DFT results

Al<sub>7</sub>Ga<sub>4</sub>Pu<sub>3</sub> (C2/m) by r²SCAN -> abs(m<sub>spin</sub>) on Pu (SOC) 4.86 μB
O<sub>8</sub>P<sub>2</sub>PuRb<sub>3</sub> (C2/m) by r²SCAN+U -> abs(m<sub>spin</sub>) on Pu (SOC) 4.29 μB, total spin magnetization with SOC 4.86 μB per formula unit
Ni<sub>8</sub>PtSc<sub>3</sub> (R3m) by r²SCAN -> abs(m<sub>spin</sub>) on Ni (SOC) 0.29 μB, total spin magnetization with SOC 1.75 μB per formula unit
CrS<sub>6</sub>Tl<sub>3</sub>Y<sub>2</sub> (C2/m) by r²SCAN -> abs(m<sub>spin</sub>) on Cr (SOC) 2.84 μB
Ir<sub>4</sub>La<sub>2</sub>MnSi<sub>3</sub> (P-4m2) by r²SCAN -> abs(m<sub>spin</sub>) on Mn (SOC) 3.50 μB
AcAl<sub>3</sub>EuO<sub>7</sub> (P2<sub>1</sub>) by r²SCAN -> abs(m<sub>spin</sub>) on Eu (SOC) 6.71 μB, total spin magnetization with SOC 6.96 μB per formula unit
Cr<sub>2</sub>GeTe<sub>6</sub>Tl<sub>2</sub> (C2/m) by r²SCAN+rVV10 -> abs(m<sub>spin</sub>) on Cr (SOC) 3.11 μB
LaCmPo<sub>6</sub> (Amm2) by r²SCAN+rVV10 -> Cm-site μ<sub>spin</sub> magnitude (incl. SO coupling) 6.79 μB
FeIrLaO<sub>6</sub> (P312) by r²SCAN+U -> abs(m<sub>spin</sub>) on Fe (SOC) 3.93 μB, abs(m<sub>spin</sub>) on Ir (SOC) 1.05 μB
Sr3NiTa2O9 (P-3m1) by r²SCAN+U -> abs(m<sub>spin</sub>) on Ni (SOC) 1.71 μB
Au<sub>5</sub>V (Cmmm) by r²SCAN -> abs(m<sub>spin</sub>) on V (SOC) 2.51 μB
NpRbTe<sub>3</sub>Zn (Cmcm) by r²SCAN+rVV10 -> abs(m<sub>spin</sub>) on Np (SOC) 3.69 μB, total spin magnetization with SOC 3.88 μB per formula unit
Co<sub>2</sub>W (P6<sub>3</sub>/mmc) by r²SCAN -> abs(m<sub>spin</sub>) on Co (SOC) 1.75 μB, total spin magnetization with SOC 3.44 μB per formula unit
NaHgMnCl5 (C2/c) by r²SCAN+U+rVV10 -> abs(m<sub>spin</sub>) on Mn (SOC) 4.31 μB
InWO4 (Cmmm) by r²SCAN+U -> abs(m<sub>spin</sub>) on W (SOC) 0.44 μB, total spin magnetization with SOC 0.99 μB per formula unit
WCrNiIr (Pmmm) by r²SCAN -> abs(m<sub>spin</sub>) on W (SOC) 0.39 μB, abs(m<sub>spin</sub>) on Cr (SOC) 1.66 μB, abs(m<sub>spin</sub>) on Ni (SOC) 0.19 μB, total spin magnetization with SOC 1.00 μB per formula unit